DFT results

When the reaction AsHC(CH3)3* → AsH* + H* + CH2C(CH3)2(g) (β-hydride elimination; the group's β H atom goes to a surface P atom that is bonded to its site) at two bonded surface atoms (Ga-AsHC(CH3)3 and P-H) on otherwise uncovered (110) surface of GaP (cell cross-section 1.25 nm² parallel to the surface) is calculated with r2SCAN+rVV10, the transition-state interatomic distance of the H–P bond made in the reaction is 1.75 Å, the transition-state interatomic distance of the C–H bond broken in the reaction is 1.33 Å, the TS bond length of the shorter of the two As–C bonds that are cleaved is 3.49 Å, the R(As-C) in the transition-state geometry, longer of the two bonds broken is 4.17 Å and the lower bound on the imaginary mode frequency at the first-order saddle point is 813 cm-1.